Computed values

- Sc2PSb in P4/mmm: DFT-PBEsol volume 21.4 Å³ per atom